At the r²SCAN+rVV10 with HSE06 band edges level, K2HgO2(110)/K3AuO(110) shows a valence band discontinuity ΔEv (positive if higher in K2HgO2) of -1.72 eV and a conduction band discontinuity ΔEc (positive if higher in K2HgO2) of 0.157 eV.

According to r²SCAN+rVV10 with HSE06 band edges, Pt(001) on Al2O3(01−12) (corundum structure) has an n-SBH of 4.65 eV.

At the HSE06 with r²SCAN's spin-orbit shift level, a W0.25Mo0.75Te2/PtS2 heterobilayer shows a calculated Eg(PtS2) of 2.62 eV and a calculated Eg(Mo0.75W0.25Te2) of 1.33 eV.

According to r²SCAN+rVV10 with HSE06 band edges, Cr(110) on LiCl(110) (rock salt structure) has an n-SBH of 2.85 eV.